Simulation summary

| Crystal | Symmetry | Functional | Result |
|---|---|---|---|
| LiPd | P-6m2 | r2SCAN | average phonon frequency of the Li atoms 338 cm^-1; average phonon frequency of the Pd atoms 124 cm^-1 |
| orthorhombic GaFeMgO4 | Imma | r2SCAN+U | phonon cut-off frequency ν_max 700 cm^-1; arithmetic mean of the phonon frequencies 381 cm^-1; ΘD from the first moment of the phonon DOS 730 K; width of the largest phonon bandgap 0 cm^-1; phonon zero-point energy EZP 70.8 meV per atom; heat capacity per unit mass at constant volume and 298 K 0.610 J g⁻¹ K⁻¹ |